Computed values

B3LYP-D4/C-PCM with no outer waters run on aqueous-phase [Ba(NO3)(H2O)8]+, capped square antiprismatic, singlet, ligand bound by 1 O; ligand, in any protonation state: nitrate finished: length of the barium–oxygen bond to the ligand = 2.890 Å, shortest Ba–O_w bond distance = 2.826 Å, Ba–H2O bond length (max) = 2.871 Å